a-InGaZnO4 at a low density of 4.75 g/cm³, In atom (bonded to 5 O; to 6 O without the defect; 2.68 Å from the defect) at an O vacancy (charge +2; the missing O was bonded to 2 In, 1 Ga and 1 Zn; nearest metals Ga at 2.1 Å, In at 2.2 Å, In at 2.7 Å, Zn at 2.9 Å and Ga at 3.1 Å) by LAK on r²SCAN geometries (remark: such values missed their lab check, which had only other elements; a learned potential made the glass; includes a lasting rearrangement of the glass) -> quadrupole coupling C_Q of ¹¹⁵In 335 MHz